Computed values

Task: estimate the r2SCAN+U result for Mo1 O6 Ta1 Ti1 (space group P3̄1c).
Answer: electron effective mass 1.80 electron masses

Q: What does r2SCAN+U give for Cr1 O6 Rb1 Re1 (space group C2)?
A: The electron effective mass is 5.90 electron masses.

Task: estimate the r²SCAN result for Am1 K1 O4 (space group C2/c).
Answer: electron effective mass 3.30 electron masses

Q: What does r²SCAN give for Ba1 C1 Cl1 N1 S1 (space group P2₁/m)?
A: The electron effective mass is 1.40 electron masses.

Task: estimate the r2SCAN+U result for F12 Mg3 Mn1 Rb4 (space group Im3̄m).
Answer: electron effective mass 0.51 electron masses

Q: What does r2SCAN+U give for quadruple perovskite SmCu₃Fe₄O₁₂?
A: The electron effective mass is 14.00 electron masses.

Q: What does r2SCAN+rVV10 give for C₆H₈CdN₆O₆ (space group P2₁/c)?
A: The electron effective mass is 11.00 electron masses.

Task: estimate the r2SCAN+rVV10 result for Cd1 I4 S8 Sb6 (space group P1̄).
Answer: electron effective mass 0.33 electron masses

Task: estimate the r²SCAN result for O23 Rb6 Si10 (space group P6̄2m).
Answer: electron effective mass 0.50 electron masses

Task: estimate the r2SCAN+U result for F6 Fe1 Na2 Sn1 (space group P1).
Answer: electron effective mass 0.87 electron masses

Q: What does r2SCAN+rVV10 give for C₁₂H₈N₂O₄S (space group C2/c)?
A: The electron effective mass is 3.30 electron masses.

Task: estimate the r2SCAN+U result for Ca1 Mn3 O24 Sr7 Ti5 (space group Cm).
Answer: electron effective mass 0.54 electron masses

Q: What does r²SCAN give for Ca2B6O11 (space group P21/c)?
A: The electron effective mass is 0.68 electron masses.

Task: estimate the r²SCAN result for CuNbO3 (space group P-1).
Answer: electron effective mass 1.70 electron masses

Task: estimate the r²SCAN result for I2 O4 Sr3 Te1 (space group Amm2).
Answer: electron effective mass 0.98 electron masses

Task: estimate the r2SCAN+rVV10 result for C10H8N6 (space group P21).
Answer: electron effective mass 2.40 electron masses

Q: What does r2SCAN+rVV10 give for Bi1 F1 Mg1 Sr1 (space group P4/nmm)?
A: The electron effective mass is 0.28 electron masses.

Task: estimate the r2SCAN+U+rVV10 result for Rb3Mn2I2Cl5 (space group I4/mmm).
Answer: electron effective mass 1.40 electron masses

Q: What does r2SCAN+U give for Ba2 Np1 O6 U1 (space group P1̄)?
A: The electron effective mass is 1.80 electron masses.

Task: estimate the r²SCAN result for Bi4 O9 Zn1 (space group P2/c).
Answer: electron effective mass 1.40 electron masses

Q: What does r2SCAN+U give for Cr1 O8 P2 Sn1 (space group P2₁/m)?
A: The electron effective mass is 0.64 electron masses.

Task: estimate the r²SCAN result for RaSrZrSnO6 (space group F-43m).
Answer: electron effective mass 0.47 electron masses

Q: What does r2SCAN+rVV10 give for C₈H₂₄F₆N₇NiP (space group P1̄)?
A: The electron effective mass is 17.00 electron masses.

Task: estimate the r2SCAN+rVV10 result for Au1 I4 Li1 (space group P2₁/c).
Answer: electron effective mass 0.75 electron masses